First-principles data

At the HSE06 on r²SCAN geometries level, a Ga atom (neighbours O at 1.82, 1.86, 1.86 and 1.87 Å; nearest metal Ga at 3.11 Å; 4.95 Å from the defect) at an O vacancy with one H 2.1 Å away (charge 0; as H on metal; the missing O was bonded to 3 Ga; the metals nearest to the vacant site are Ga at 1.1 Å, Ga at 1.8 Å, Ga at 3.0 Å, Ga at 3.5 Å and Ga at 3.7 Å) in non-crystalline Ga2O3 (remark: not checked against measurements; a learned potential made the glass; this method's Ga and In couplings were 30 to 70% too small in two measured radicals; the isotropic part lacks core polarization; this form is never the stable one in HSE06) shows a ⁶⁹Ga isotropic hyperfine coupling constant of 11.5 MHz, a principal ⁶⁹Ga hyperfine coupling constant of smallest magnitude of 10.9 MHz, a principal ⁶⁹Ga hyperfine coupling constant of intermediate magnitude of 11.0 MHz and a gallium-69 principal hyperfine parameter A of largest magnitude of 12.6 MHz.

At the r²SCAN level, a Ga atom (neighbours O at 1.85, 1.92, 1.92, 1.94 and 2.02 Å; nearest metal Ga at 2.88 Å; 4.95 Å from the defect) at an O vacancy with one H 2.3 Å away (charge 0; as H on metal; the missing O was bonded to 3 Ga; the metals nearest to the vacant site are Ga at 1.8 Å, Ga at 2.0 Å, Ga at 2.2 Å, Ga at 3.1 Å and Zn at 3.4 Å) in amorphous Ga-Zn-O with Ga:Zn = 5:1 (remark: not checked against measurements; a learned potential made the glass; this method's Ga and In couplings were 30 to 70% too small in two measured radicals; the isotropic part lacks core polarization; this form is never the stable one in HSE06) shows a ⁶⁹Ga isotropic hyperfine coupling constant of 67.7 MHz, a principal ⁶⁹Ga hyperfine coupling constant of smallest magnitude of 65.7 MHz, a principal ⁶⁹Ga hyperfine coupling constant of intermediate magnitude of 65.9 MHz and a gallium-69 principal hyperfine parameter A of largest magnitude of 71.4 MHz.